| Crystal | Symmetry | Case | Functional | Remark | Result |
|---|---|---|---|---|---|
| Ti3WRu4 | R-3m | - | DFT-PBEsol | - | density of states within about 0.2 eV of the Fermi level 1.077 states/eV per atom; shear modulus (Hill average) 79.05 GPa; Young's modulus (Hill average) 214.8 GPa; elastic constant C11 368.7 GPa; elastic constant C12 204.1 GPa; elastic constant C13 187.6 GPa |
| Zr4Co | Ibam | (110) surface, 10.9 Å film | DFT-PBEsol | - | density of states within about 0.2 eV of the Fermi level 1.152 states/eV per atom |
| Pt2AuZn6 | C2/m | (010) slab, slab thickness = 5.7 Å | DFT-HSE06 | doubtful | density of states within about 0.2 eV of the Fermi level 0.317 states/eV per atom |
| TiAuAl | P63/mmc | - | HSE12s | - | density of states within about 0.2 eV of the Fermi level 0.520 states/eV per atom |
| CaAg3Ga3 | P21/m | (010) surface, 6.5 Å film | DFT-HSE06 | - | density of states within about 0.2 eV of the Fermi level 0.302 states/eV per atom |
| Hf4Ru3Ir | - | (100)-cut slab, parent-cubic {110} orientation, thickness of about 11 Å, with replacement of the outermost ruthenium by iron | DFT-r2SCAN | - | density of states within about 0.2 eV of the Fermi level 0.350 states/eV per atom; spin polarisation near the Fermi level -19.15 %; largest spin moment on one atom 2.523 μB |
| Zr3CoBi | P21/m | (100) surface, 13.5 Å film | HSEsol | - | density of states within about 0.2 eV of the Fermi level 0.623 states/eV per atom |
| IrCo | - | (010)-cut slab, film thickness ca. 8 Å, {0001} surface in the underlying hexagonal setting | WC | - | density of states within about 0.2 eV of the Fermi level 1.407 states/eV per atom; spin polarisation near the Fermi level -11.90 %; largest spin moment on one atom 1.415 μB |
| Sc5Co4Ga | P4/mmm | (110) slab, slab thickness = 8.8 Å | HSEsol | - | density of states within about 0.2 eV of the Fermi level 0.311 states/eV per atom; largest spin moment on one atom 1.704 μB |
| YMnAu4 | P4/mmm | (110) slab, slab thickness = 5.0 Å | DFT-HSE06 | doubtful | density of states within about 0.2 eV of the Fermi level 0.423 states/eV per atom; spin polarisation near the Fermi level -14.31 % |
| ScV2 | I4/mmm | (110) surface, 9.0 Å film | DFT-HSE06 | - | density of states within about 0.2 eV of the Fermi level 0.402 states/eV per atom |
| YMnFeGe2 | - | (100)-cut slab, ≈8 Å thick, Mn → Cu substitution at the outermost Mn sites | DFT-PBEsol | - | density of states within about 0.2 eV of the Fermi level 0.786 states/eV per atom; spin polarisation near the Fermi level -14.54 %; largest spin moment on one atom 1.906 μB |